DFT results

ZrBe₁₃ in Fm3̄c / r2SCAN / ρ: 2.77 g/cm^3 / formation energy with respect to competing phases: -31 meV atom⁻¹ / E_coh: 4.15 eV per atom / DOS at the Fermi level: 0.19 per eV per atom [measured: density = 2.72 g/cm³ (given as specific gravity)]
RbYSnF₆ in P2₁/m / r2SCAN / ρ: 4.24 g/cm^3 / formation energy with respect to competing phases: 69 meV atom⁻¹ / E_coh: 4.92 eV per atom
SrNiIn₂ in Cmcm / r2SCAN / ρ: 6.65 g/cm^3 / formation energy with respect to competing phases: 52 meV atom⁻¹ / E_coh: 3.23 eV per atom / DOS at the Fermi level: 0.47 per eV per atom
SrBe₃O₄ in P6̄2c / r2SCAN / ρ: 3.65 g/cm^3 / formation energy with respect to competing phases: -10 meV atom⁻¹ / E_coh: 6.06 eV per atom
SmRuGe in Pnma / r2SCAN / ρ: 9.30 g/cm^3 / formation energy with respect to competing phases: 59 meV atom⁻¹ / DOS at the Fermi level: 0.67 per eV per atom
MgBe2Cl6 in P-1 / r²SCAN+rVV10 / ρ: 2.31 g/cm^3 / formation energy with respect to competing phases: 59 meV atom⁻¹ / E_coh: 3.76 eV per atom
SrGaH₅ in R3̄c / r²SCAN+rVV10 / ρ: 3.59 g/cm^3 / formation energy with respect to competing phases: 43 meV atom⁻¹ / E_coh: 2.68 eV per atom
hematite (Fe₂O₃) / r2SCAN / ρ: 5.32 g/cm^3 / formation energy with respect to competing phases: -80 meV atom⁻¹ / E_coh: 5.26 eV per atom [measured: density = 5240 kg/m³ (trigonal, 293 K), cohesive energy = 4.98 eV per atom]
Th3SnC in Pm-3m / r2SCAN / ρ: 10.51 g/cm^3 / formation energy with respect to competing phases: 72 meV atom⁻¹ / E_coh: 6.19 eV per atom / DOS at the Fermi level: 0.81 per eV per atom
RbBi₂F₇ in Cmm2 / r2SCAN / ρ: 5.86 g/cm^3 / formation energy with respect to competing phases: 27 meV atom⁻¹ / E_coh: 3.84 eV per atom
Li₂AuN₃ in R3̄m / r2SCAN / ρ: 6.31 g/cm^3 / E_coh: 3.79 eV per atom / DOS at the Fermi level: 0.309 per eV per atom
CuGaBr4 in P-42c / r²SCAN+rVV10 / ρ: 4.49 g/cm^3 / formation energy with respect to competing phases: -27 meV atom⁻¹ / E_coh: 2.94 eV per atom
Cs₂UO₄ in I4/mmm / r2SCAN / ρ: 6.50 g/cm^3 / formation energy with respect to competing phases: -107 meV atom⁻¹ / E_coh: 5.44 eV per atom [measured: density = 6.59 g/cm³ (ceramic, 298 K, theoretical density from X-ray lattice parameters, spark plasma sintered sample, powder XRD)]
Li5O(OH)3 in Ama2 / r2SCAN / ρ: 1.80 g/cm^3 / formation energy with respect to competing phases: 32 meV atom⁻¹ / E_coh: 3.88 eV per atom
BaBr2 in P-6 / r²SCAN+rVV10 / ρ: 4.92 g/cm^3 / formation energy with respect to competing phases: 8 meV atom⁻¹ / E_coh: 4.28 eV per atom [measured: BaBr2 (Pnma): cohesive energy = 3.97 eV per atom; BaBr2 (orthorhombic, Pnma): density = 4.78 g/cm³]
InSn in R-3m / r2SCAN / ρ: 7.21 g/cm^3 / formation energy with respect to competing phases: 121 meV atom⁻¹ / E_coh: 2.71 eV per atom / DOS at the Fermi level: 0.49 per eV per atom